We ran GFN1-xTB (tight binding) on monoclinic W3ReS2Se6 in #6 (+1.5% biaxial (001) strain at constant perpendicular cell length) and found that its density of states within about 0.4 eV of the Fermi level is 0.231 states/eV per atom, its energy relative to the unstrained cell is 4.853 meV/atom and its mean in-plane stress, positive in tension is 2.498 GPa.
We ran DFT (PBEsol) on MoWO$_{5}$ in I4mm, No. 107 and found that its volume is 18 Å³/atom.